Formula, Space group, System, Method, Result
Co(C4H6N8)(N3)2 (010) surface, P-1, "2 N termination above CH2N (out of CH2N4) and N, from the bulk band edges", HSE, EA 2.74 eV
oP10-FeB4 (010) surface, -, a half layer of Fe termination above B, r²SCAN, surface energy 3.29 J/m^2
ZnGa2S4, P-42m, sulfur interstitial (S_{i}), r²SCAN with HSE06 band edges, E(+1/+2) - E_VBM 0.72 eV; E_CBM - E(+1/+2) 2.45 eV; E(0/+1) - E_VBM 0.76 eV; E_CBM - E(0/+1) 2.42 eV
CoB2S4O16 (10-2) surface, P21/c, "a half layer of O termination above a half layer of O and S, from the bulk band edges", HSE, EA 4.66 eV